Compound & Case & Theory & Remark & Reaction threshold energy from thermochemistry at 0 K [eV] \\
\hline
F⁻ formation from gaseous C$_{2}$F$_{5}$Cl by electron-induced ion-pair dissociation, leaving CF$_{2}$ClCF$_{2}$⁺ & parent molecule: chloropentafluoroethane & ωB97M-V//ωB97X-D3(BJ) & not checked against measurements & 10.84 \\